Calculated properties

adsorbate-free Si(001)-(2x1), gain peak (mostly the Si-H stretch of SiH bonded to Ge and two Si) in the infrared difference spectrum (after less before, reacting groups only, field normal to the surface, 20 cm-1 line width) of the step SiHCl3(g) → SiCl3* + H* (at the two atoms of one dimer (bare Si and bare Ge)), lateral cell size 2.4 nm² / r2SCAN+rVV10 (remark: the product may have lower forms) / harmonic wavenumber 2170 cm-1
bixbyite In2O3 (Ia-3), N on O's site next to N on O's site, charge +1, C2 symmetry / r2SCAN / bond length N-N (at the defect) 1.410 Å / net spin moment 1 μB
monoclinic ZrO2 (P21/c), F on O's site next to Ga on Zr's site, charge +1, spin 1/2, on the O site with 3 Zr at a mean 2.09 Å, about C1 symmetry, nucleus: Zr with 7 O at 2.03 to 2.30 Å, 2.3 Å from the atom with the most spin / HSE06 (remark: a lower, rearranged state exists) / quadrupole coupling eQVzz/h of ⁹¹Zr -30.1 MHz / field-gradient asymmetry η 0.75 / net spin on the atom (in its Voronoi cell) -0.010 electrons / net s spin on the atom (in its PAW sphere) -0.002 electrons / net p spin on the atom (in its PAW sphere) -0.001 electrons / net d spin on the atom (in its PAW sphere) -0.007 electrons
vacant O site near the junction of HfSiO4 with the (001) surface of Si, 0.4 Å into the amorphous HfSiO4 from interface 1, the upper (001) face of Si against HfSiO4, total charge +2, reaction: H in the O vacancy + H on a nearby anion → the vacancy + H2 / HSE06 + transition-state theory with a kT/h prefactor (remark: one path at one site in one model; not checked against measurements) / log10 of the zero-point-corrected reverse rate per second (at 125 °C) 4.9 / log10 of the zero-point-corrected reverse rate per second (at 400 °C) 8.4
AlN (P63mc, hexagonal), (0001)-oriented surface, wurtzite structure, slab thickness 19.9 Å, 1×1 cell relaxed, cleavage across the 1.90 Å interplanar gap, Al and N terminations, N-terminated side, Al site 0.38 Å beneath the surface atom / r2SCAN (remark: may depend on the slab's thickness) / outward displacement from the bulk site 0.00 Å / lateral displacement from the bulk site 0.00 Å / Bader charge 2.41 e / shortest Al-N distance 1.833 Å / atomic magnetic moment 0.02 μB
wurtzite GaN (P63mc, hexagonal), Be–Be defect pair (Be_Ga–Be_i), charge +1, atom: N with 2 Be at 1.77 to 1.85 Å and 3 Ga at 2.01 to 2.05 Å, 1.8 Å from the defect / HSE06 ΔSCF on r2SCAN geometries (remark: such values missed their lab check) / core-level N 1s binding-energy shift (relative to the perfect crystal) 0.77 eV
C (Fd-3m, cubic), Mg–H defect pair (Mg_C–H_i), charge 0, spin 1/2, about Cs symmetry, nucleus: Mg with 1 H at 1.56 Å and 10 C at 1.80 to 2.49 Å, part of the defect, 1.8 Å from the atom with the most spin / r2SCAN on HSE06 geometries (remark: the isotropic part lacks core polarization) / isotropic ²⁵Mg hyperfine coupling a 9.67 MHz / axial ²⁵Mg hyperfine coupling b (A∥ = a + 2b) -6.81 MHz
α-Al2O3(1-102) after hydroxylation, with 4.1 OH/nm² in terminal and 4.1 OH/nm² in bridging positions, Si atom (in C3H9Si; bonded to 3 C, and to O of the surface) of reacted SiMe3Cl (split into C3H9Si (on O) and Cl (on Al)), at a coverage of 0.82/nm² / PBEsol ΔSCF on r2SCAN+rVV10 geometries (remark: not checked against measurements; other products may be lower) / core-level Si 2p3/2 binding-energy shift (relative to Si bonded to 3 C and Cl in gaseous SiMe3Cl) -0.68 eV
CH3NC(CH3)NCH2 adsorbed on the Al/Ru-terminated RuAl(110) surface / r2SCAN+rVV10//rev-vdW-DF2 (remark: the same calculation in rev-vdW-DF2 missed its lab check; the slab's lower magnetic state isn't used) / adsorption energy (negative if bound) -3.53 eV / formation energy (against CH4(g), NH3(g) and H2(g)) 3.39 eV
alpha-quartz SiO2 (P3221, trigonal), Ge–Zr defect pair (Ge_Si–Zr_Si), charge -1, spin 1/2, about C1 symmetry, nucleus: Ge with 4 O at 1.80 to 1.95 Å, part of the defect and with the most spin / PBEsol on HSE06 geometries (remark: a lower, rearranged state exists; the isotropic part lacks core polarization) / isotropic ⁷³Ge hyperfine coupling a -741 MHz / axial ⁷³Ge hyperfine coupling b (A∥ = a + 2b) -14.4 MHz
TaN (P-62m, hexagonal), vacancy-mediated migration of Re, replacing tantalum, with a tantalum-site vacancy as its partner / optB86b-vdW on r2SCAN geometries (remark: the same calculation in r2SCAN missed its lab check; may not be converged with the cell's size) / activation energy of diffusion at a fixed vacancy concentration 3.23 eV
a-Ga-Zn-O (cation ratio Ga:Zn = 1:2), O atom (bonded to 1 Ga and 3 Zn at 1.87 to 2.13 Å) (the higher in coupling of 2 such), defect-free, melt-quenched sample 7 / HSE06 on r2SCAN geometries (remark: such values missed their lab check; a learned potential made the glass) / quadrupole coupling C_Q of ¹⁷O 3.72 MHz
a Si dangling bond (backed by two C and one N) with B in place of the Si near the interface of nitrided SiO2 on 4H-SiC(11-20), 0.7 Å into the 4H-SiC from interface 2 / TASK (remark: one site in one model; one charge is only metastable; the same calculation in HSE06 missed its lab check) / transition level above valence band of 4H-SiC (+1/0) -1.13 eV / transition level above valence band of 4H-SiC (0/-1) 3.20 eV / transition level above valence band of 4H-SiC (-1/-2) 3.48 eV
N on Ge's site near the interface of GeO2 on Ge(001), 4.0 Å into the Ge from interface 1 / r2SCAN (remark: one site in one model; one charge is only metastable; the same calculation in HSE06 missed its lab check) / transition level above valence band of Ge (0/-1) -0.14 eV
fluorinated monoclinic HfO2(-111) surface (18.3 F/nm²), C atom (bonded to 3 H and In; one of 2 alike) of intact adsorbed InMe3, at a coverage of 0.76/nm² / PBEsol ΔSCF on r2SCAN+rVV10 geometries (remark: not checked against measurements; the surface is metastable, as it has a lower form; partly dissociated, with a bond stretched by over 18%; at best metastable, as a reacted form is lower; a bond of the surface opens) / core-level C 1s binding-energy shift (relative to C bonded to 3 H and In in gaseous InMe3) 1.05 eV
the reaction AlH(CH3)2* → AlH(CH3)* + CH3* on Al/Rh-terminated RhAl(110) precovered with 15.8 Al per nm², 1.01 nm² cell / RPBE//rev-vdW-DF2 (remark: the surface itself rearranges) / activation barrier from the adsorbed reactant 0.05 eV / energy of the transition state relative to the gas-phase reactant -0.79 eV
sinoite (Si2N2O), Mn-for-Si substitution, charge 0, spin 3/2, about C1 symmetry, nucleus: Mn with 1 O at 1.77 Å and 3 N at 1.81 to 1.84 Å, part of the defect and with the most spin / HSE06 (remark: transition-metal guests' couplings missed their lab check; the orbital term is left out, and may be large) / isotropic ⁵⁵Mn hyperfine coupling a -99.7 MHz / axial ⁵⁵Mn hyperfine coupling b (A∥ = a + 2b) -20.4 MHz
amorphous In-Ga oxide (In:Ga = 1:2), O atom (bonded to 2 In and 1 Ga at 1.84 to 2.27 Å), defect-free, quenched sample 7 / r2SCAN (remark: such values missed their lab check; a learned potential made the glass) / quadrupole coupling C_Q of ¹⁷O 4.95 MHz / field-gradient asymmetry η 0.56
wurtzite GaN with Be on 4.17% of the cation sites and Zr on 4.17% of the cation sites, stress-free, one quasi-random Ga44Be2Zr2N48 cell, single domain / HSE06 (remark: not checked against measurements) / elastic constant C11 351 GPa / elastic constant C12 133 GPa / elastic constant C13 103 GPa / elastic constant C33 375 GPa / elastic constant C44 96 GPa
a-Ga2O3, O atom (bonded to 3 Ga at 1.81 to 2.00 Å), defect-free, melt-quenched sample 5 / HSE06 on r2SCAN geometries (remark: such values missed their lab check; a learned potential made the glass) / quadrupole coupling C_Q of ¹⁷O 5.47 MHz
Si–N bond-breaking reaction of water, assisted by H3PO4, with the SiH-NH corner unit of a silicon nitride model cage (Si4(NH)6, remaining corners bearing H) in aqueous medium, 3 additional explicit water molecules, 1 M etchant, associative mechanism / PBE0-D3(BJ)/SMD//B3LYP-D4 (remark: this method missed its lab check; rough, as its top isn't a saddle; ωB97M-V's Si-N barriers are far below those from measured etch rates) / Gibbs energy barrier at 25 °C (largest rise from the reactants or any minimum reached first) 15.5 kJ/mol / log10 of the Eyring rate per bond in s⁻¹ (25 °C, 1 mol/L of etchant) 10.1
reaction Co(acac)2* → Co(acac)* + acac* on Co/Si-terminated CoSi(100) precovered with 14.1 Si per nm², 1.56 nm² cell, acac: acetylacetonate / harmonic transition-state theory on RPBE//rev-vdW-DF2 (remark: the surface itself rearranges; DFT didn't follow the whole path; may be too fast, as any rise to the separated fragments isn't counted) / log10 of the reaction probability per collision from the gas (300 °C) -14.2
hexagonal La2O3, Ge–N defect pair (Ge_La–N_O), charge +1, spin 1/2, on the O site with 4 La at a mean 2.39 Å, about C1 symmetry, nucleus: La with 6 O at 2.35 to 2.75 Å and 1 N at 2.61 Å, 2.61 Å from the atom with the most spin / HSE06 (remark: this charge is never the stable one) / net spin on the atom (in its Voronoi cell) 0.002 electrons / net p spin on the atom (in its PAW sphere) 0.002 electrons / net d spin on the atom (in its PAW sphere) -0.001 electrons / net f spin on the atom (in its PAW sphere) 0.001 electrons
β-Si3N4(0001) with 6.0 NH2 and 6.0 NH per nm², reaction N-H* + TiCp(NMe2)3 → N-Ti(C5H5)(NMe2)2* + HNMe2 (first ligand exchange), 1.50 nm² cell / HSE06-D3(BJ)//r2SCAN+rVV10 (remark: not checked against measurements; includes a rearrangement after desorption) / desorption energy of the gaseous product -0.75 eV
HfO2 on In3GaZn2O8 (both amorphous), Zn atom (bonded to 2 O at 1.96 to 2.06 Å and 1 Hf at 3.06 Å; 1.5 Å from the defect's centre; 1.0 Å into the amorphous In3GaZn2O8 from the interface) at an O vacancy (charge 0; 0.1 Å into the amorphous HfO2 from the interface) in a stack / HSE06 ΔSCF (remark: atoms' shifts narrowly missed their lab check; one small model of the interface) / core-level Zn 2p binding-energy shift (relative to the same atom without the defect) -0.36 eV
organosilicate glass (SiCOH) with CH2 as a quarter of its bridges (modelled as Si32C16O48H32), reaction Si-C + HBr → Si-Br + H-C of one molecule with one Si-C bond, at one 1.85 Å bond picked as typical, with the attacked Si bonded to 2 O and 2 C, and the leaving C to 2 H and 2 Si at angles of 110°, 110° and 111° to the bond / r2SCAN+rVV10 (remark: the glass is a bond-switching model) / zero-point correction to the energy of the molecule beside the bond before it reacts (relative to the free gas and the empty glass) 0.04 eV / zero-point correction to the transition-state energy (relative to the free gas and the empty glass) 0.10 eV / zero-point correction to the reaction energy (from the free gas and the empty glass) 0.16 eV
clean Pt(111), ordered monolayer of the amine C8H19N (R-NH2 → RNH2*, R = octyl), 5 molecules/nm², 1 per cell / BEEF-vdW on rev-vdW-DF2 geometries (remark: not checked against measurements) / reaction energy per molecule (from the uncoated surface and the gas, negative if favourable) -0.93 eV / work function of the uncoated surface 5.92 eV
freestanding ZrO2 membrane with (001) faces and 6 cation layers, derived from the monoclinic P21/c polymorph, (2×1) surface supercell, unpassivated, 2 Nd_Zr + 1 V_O per 54 Å², dopants in the central layers / one-shot HSE06 on r2SCAN+rVV10 orbitals and geometries (remark: not checked against measurements; the doped film is only metastable; the k-mesh can miss a band edge; 4f levels left out) / ionisation energy (face with the higher vacuum level) 8.89 eV / ionisation energy (face with the lower vacuum level) 8.32 eV / electron affinity (face with the higher vacuum level) 4.06 eV / electron affinity (face with the lower vacuum level) 3.50 eV / theoretical band gap (counting any surface states) 4.83 eV
shorted BaTiO3-based FeCAP (P4mm phase, (001) orientation) with Pt(001) electrodes, 25 cation planes thick, BaO-terminated, fcc Pt electrodes strained to the film, abrupt single-domain model / r2SCAN+rVV10 (remark: not checked against measurements) / out-of-plane electric field in the film (negative if it opposes the polarization) 1.0 MV/cm
a-In-Zn-O (cation ratio In:Zn = 1:1), O atom (bonded to 1 In and 3 Zn; 3.32 Å from the defect) at interstitial H (charge +1; as a hydroxyl; nearest metals In at 2.4 Å, Zn at 2.4 Å, In at 2.7 Å, Zn at 2.7 Å and In at 2.7 Å) / r2SCAN (remark: not checked against measurements; a learned potential made the glass; without the cell's charged background, about 0.2 eV higher per unit of positive charge; with the core hole its sign may differ) / initial-state O 1s binding-energy shift (relative to its element's mean in the defect-free film) 0.07 eV / initial-state O 1s binding-energy shift (relative to the same atom without the defect) 0.00 eV
Ta2N (P-31m, trigonal), Sb-for-N substitution, lowest-energy inequivalent site, rich limits bounded by the elemental phases or spontaneous vacancy formation, competing compounds not considered / PBEsol on r2SCAN geometries (remark: not checked against measurements) / solution energy (Ta-rich, Sb from bulk Sb) 6.99 eV / solution energy (N-rich, Sb from bulk Sb) 10.16 eV
amorphous In-Ga-Zn oxide (In:Ga:Zn = 5:1:3), In atom (bonded to 5 O and 1 H; to 5 O without the defect; 1.94 Å from the defect) at interstitial H (charge -1; as H on metal; nearest metals Zn at 1.7 Å, In at 1.9 Å, In at 2.7 Å, In at 3.3 Å and Ga at 3.3 Å) / r2SCAN (remark: such values missed their lab check, which had only other elements; a learned potential made the glass; usually not the lowest form at this charge) / quadrupole coupling C_Q of ¹¹⁵In 215 MHz / field-gradient asymmetry η 0.36